First-principles data

When Nb2Ga3 (P4/m, #83) (start: r²SCAN) is calculated with G₀W₀@r²SCAN, the G0W0 quasiparticle lifetime of electrons 2 eV above the Fermi level is 5.3 fs, the single-shot GW inelastic MFP of excited electrons at 2 eV is 1.96 nm, the G0W0 hole lifetime at 2 eV is 8.1 fs, the hole IMFP at 2 eV (G0W0) is 1.8 nm and the single-shot GW inelastic MFP of excited electrons at 5 eV is 0.8 nm.